Calculated properties

Formula  Symmetry  System  Method  Remark  ²⁷Al isotropic hyperfine coupling constant [MHz]  Axial part b of the aluminum-27 hyperfine interaction (A∥ = A_iso + 2b) [MHz]
α-Al2O3  R-3c  interstitial Ni, charge +3, spin 1/2, about Ci symmetry, nucleus: Al with 6 O at 1.80 to 1.98 Å and 1 Ni at 2.28 Å, 2.28 Å from the atom with the most spin, mean of 2 alike  PBEsol on HSE06 geometries  the isotropic part lacks core polarization  -4.37  0.97
w-AlN  -  Si dopant on an Al site neighboring a Ti dopant on an Al site, charge -1, spin 3/2, about C1 symmetry, nucleus: Al with 4 N at 1.89 to 1.96 Å, 2.87 Å from the atom with the most spin  HSE06  the isotropic part lacks core polarization  14.8  4.11